The initial uptake of (2,4-dimethylpentadienyl)(ethylcyclopentadienyl)ruthenium after the inhibitor (dimethylamino)trimethylsilane (100 Pa; a full layer wherever it stays) on adsorbate-free TiN(100) paired with non-crystalline SiO$_2$ bearing 4.1 OH per square nanometre (precursor partial pressure 10 Pa) was studied in transition-state theory on r²SCAN+rVV10 (no better than guessing on published processes) (remark: this method missed its lab check on sticking probabilities; first steps on ideal surfaces, not a film's selectivity; one patch of a glass that a learned potential made; the limits are for a further step that takes 1 s or no time; the slab has a lower form; this approach missed its lab check on selectivity; uptake on SiO2 is rough; uptake on TiN(100) may be too high), where its lower limit of log10 of the uptake rate on TiN(100) over that on SiO2 (150 °C) equals 24.6, its lower limit of log10 of the uptake rate on TiN(100) over that on SiO2 (250 °C) equals 19.6, its upper limit of log10 of the uptake rate on TiN(100) over that on SiO2 (150 °C) equals 27.2 and its upper limit of log10 of the uptake rate on TiN(100) over that on SiO2 (250 °C) equals 22.1.